Calculations on B atoms dispersed at random in the lattice interstices of Mo in Im-3m, no. 229 (12.0 for every 100 atomic sites of the perfect crystal) with PBEsol yield a typical B–B nearest-neighbor distance of 3.13 Å, a typical shortest B–Mo distance for each B atom of 2.03 Å and a typical Mo–Mo nearest-neighbor distance of 2.60 Å.